| Crystal | Symmetry | Theory | Average Bader volume of V [Å³] | Average Bader volume of O [Å³] | Average Bader volume of F [Å³] |
|---|---|---|---|---|---|
| V6O11F | C2 | r2SCAN+U | 7.0 | 11.5 | 11.0 |